| compound | symmetry | system | functional | largest atomic shift in the host crystal [Å] |
|---|---|---|---|---|
| ZnTiNb2O8 | P2 | neutral native Ti interstitial, supercell size: 24 atoms | r2SCAN | 0.325 |
| SrPbTeO6 | P312 | neutral native O interstitial, supercell size: 27 atoms | HSE06 | 0.928 |
| Y4Ir7Ge6 | Im-3m | neutral native Ir interstitial, supercell size: 34 atoms | r2SCAN | 0.444 |
| Fe2Pt | Pnma | neutral B in an interstitial position, supercell size: 24 atoms | r2SCAN | 0.220 |
| Hg3Zn5S4Te4 | Pm | neutral native Hg interstitial, supercell size: 32 atoms | r2SCAN | 2.197 |
| K3CuC4N4 | R3c | neutral Li in an interstitial position, supercell size: 24 atoms | HSE06 | 1.171 |
| La3TlC | Pm-3m | neutral native La interstitial, supercell size: 35 atoms | r2SCAN | 0.622 |
| GeSi3C3Sn | P1 | neutral native Sn interstitial, supercell size: 32 atoms | r2SCAN | 1.046 |
| La3Ru2Zn9 | C2/m | neutral native La interstitial, supercell size: 28 atoms | r2SCAN | 1.416 |
| elpasolite Cs2NaSbCl6 | - | neutral Li in an interstitial position, supercell size: 30 atoms | HSE06 | 1.566 |
| Fr2NbSeBr5 | I4mm | neutral He in an interstitial position, supercell size: 36 atoms | r2SCAN | 0.040 |
| titanium monotelluride | P4/nmm | neutral C in an interstitial position, supercell size: 32 atoms | r²SCAN+D3(BJ) | 0.729 |
| Rh3Pt | Pm-3m | neutral N interstitial, 32-atom cell | r2SCAN | 0.089 |
| 1T-chromium ditelluride | - | neutral H in an interstitial position, supercell size: 27 atoms | rev-vdW-DF2 | 0.134 |
| BaAg2IrF8 | P2/m | neutral Li in an interstitial position, supercell size: 36 atoms | r2SCAN | 1.637 |
| Cd2Zn2SSe3 | P3m1 | neutral H in an interstitial position, supercell size: 32 atoms | r2SCAN | 0.468 |